hybrid DFT (HSE06) predicts that the (100) surface of Zr8Au in I4/mmm (4.8 Å film) (remark: doubtful: it includes the strain energy of another functional's geometry) has a surface energy σ of 1.85 J/m².

r2SCAN+rVV10+SOC predicts that the (110) face of Zr$_{4}$AuAg in P4/mmm (9.2 Å thick film) (remark: doubtful: it includes the strain energy of another functional's geometry) has a surface energy σ of 2.04 J/m².

r2SCAN+SOC gives the (100) face of TiTa$_{2}$W$_{2}$Mo$_{4}$ in C2/m (12.8 Å thick film) (remark: doubtful: it includes the strain energy of another functional's geometry) a surface energy σ of 3.32 J/m².

rMS-RPBEl predicts that the (110) surface of In6P2As3Sb in P2/m (10.3 Å film) (remark: doubtful: it includes the strain energy of another functional's geometry) has a surface energy σ of 0.38 J/m².

DFT (PBEsol) gives the (110) surface of Sr2AuBi in Fm-3m (5.6 Å film) a surface energy σ of 0.53 J/m².

MACE-MPA-0+D3(BJ) (machine-learned potential) predicts that the (100) face of SrZnOTe in Cmc2$_{1}$ (8.5 Å thick film) has a surface energy σ of 0.66 J/m².

DFT (PBEsol) predicts that the (101) face of Mg$_{4}$Pt$_{5}$Al in P4/mmm (8.6 Å thick film) has a surface energy σ of 1.91 J/m².

SOGGA gives the (110) face of Ti$_{3}$Nb$_{2}$Ru$_{5}$ in P4/mmm (8.7 Å thick film) (remark: doubtful: it includes the strain energy of another functional's geometry) a surface energy σ of 2.74 J/m².

DFT (PBEsol) predicts that the (110) face of Mg$_{3}$TaPd$_{4}$ in P4/mmm (8.3 Å thick film) has a surface energy σ of 1.59 J/m².

DFT (r2SCAN) gives the (100) surface of MgLaIrGe2 in I-4m2 (8.3 Å film) a surface energy σ of 1.27 J/m².

r2SCAN+D4 gives the (110) face of KLiMgO$_{2}$ in C2/m (9.5 Å thick film) a surface energy σ of 1.40 J/m².

DFT (LDA) predicts that the (001) surface of Cd2CuP2O8 in P-1 (13.0 Å film) (remark: doubtful: it includes the strain energy of another functional's geometry) has a surface energy σ of 0.50 J/m².

rVV10 predicts that the (110) face of TiNiGe half-Heusler (11.9 Å thick film) (remark: doubtful: it includes the strain energy of another functional's geometry) has a surface energy σ of 2.30 J/m².

DFT (PBEsol) predicts that the (001) face of MgPd$_{2}$ in Pnma (4.1 Å thick film) has a surface energy σ of 1.56 J/m².

PET-OMAD-S (machine-learned potential) predicts that the (11-20) face of TaRuGe in P-6m2 (4.3 Å thick film) has a surface energy σ of 2.10 J/m².

DFT (r2SCAN) predicts that the (001) surface of Mn3Co2 in C2/c (5.8 Å film) (remark: doubtful: it includes the strain energy of another functional's geometry) has a surface energy σ of 1.81 J/m².

MACE-MPA-0 (machine-learned potential) predicts that the (100) face of Sr$_{4}$Bi$_{2}$O in I4mm (7.5 Å thick film) (remark: doubtful) has a surface energy σ of 0.61 J/m².

DFT (LDA) predicts that the (100) face of MgPb$_{4}$Se$_{5}$ in C2/m (18.3 Å thick film) (remark: doubtful: it includes the strain energy of another functional's geometry) has a surface energy σ of 0.52 J/m².

mBEEF gives the (11-20) face of Mg$_{2}$Pd$_{3}$Sb in P-3m1 (9.1 Å thick film) (remark: doubtful: it includes the strain energy of another functional's geometry) a surface energy σ of 0.86 J/m².

DFT (r2SCAN) gives the (100) face of IrCo$_{7}$Ni$_{2}$ in C2/m (12.5 Å thick film) (remark: doubtful: it includes the strain energy of another functional's geometry) a surface energy σ of 2.58 J/m².

DFT (r2SCAN) gives the (10-10) face of Mn$_{5}$Rh in P-62m (11.3 Å thick film) (remark: doubtful: it includes the strain energy of another functional's geometry) a surface energy σ of 3.29 J/m².

DFT (r2SCAN) gives the (001) surface of LaRhSi in P213 (9.5 Å film) a surface energy σ of 1.43 J/m².

SevenNet-0 (machine-learned potential) gives the (0001) surface of Pt2NiCu9 in P-3m1 (6.3 Å film) a surface energy σ of 1.36 J/m².

DFT (r2SCAN) predicts that the (110) face of CaSc$_{4}$Ga$_{5}$ in P4/mmm (4.8 Å thick film) has a surface energy σ of 1.09 J/m².

PET-MAD-S 1.6 (machine-learned potential) gives the (001) surface of CsI4 in P21/c (15.3 Å film) a surface energy σ of 0.09 J/m².

SevenNet-l3i5 (machine-learned potential) gives the (100) face of SrPdNiSb$_{2}$ in P4/nmm (4.5 Å thick film) a surface energy σ of 0.51 J/m².

hybrid DFT (HSE06) predicts that the (110) face of FeB-type ZrGe (3.4 Å thick film) (remark: doubtful: it includes the strain energy of another functional's geometry) has a surface energy σ of 1.64 J/m².

hybrid DFT (HSE06) gives the (10-11) face of V$_{4}$W in R-3m (10.6 Å thick film) (remark: doubtful: it includes the strain energy of another functional's geometry) a surface energy σ of 2.90 J/m².

DFT (r2SCAN) predicts that the (100) face of SrIn$_{2}$I$_{4}$ in C2/m (12.2 Å thick film) has a surface energy σ of 0.05 J/m².

PET-OMAD-S (machine-learned potential) gives the (110) surface of In2GaTe3 in I4/mmm (9.1 Å film) a surface energy σ of 0.22 J/m².

DFT (PBEsol) gives the (110) face of Co$_{4}$PdAl$_{5}$ in P4/mmm (4.0 Å thick film) a surface energy σ of 2.35 J/m².

DFT (r2SCAN) predicts that the (11-20) face of Y$_{4}$C$_{2}$Te in R-3m (5.5 Å thick film) has a surface energy σ of 1.21 J/m².